DFT results

r²SCAN predicts that PtRhCu6 in P4/mmm has an electrical resistivity at 300 K of 7 μΩ cm.
PBEsol gives RhPdZnGa in P4mm an electrical resistivity at 300 K of 9 μΩ cm.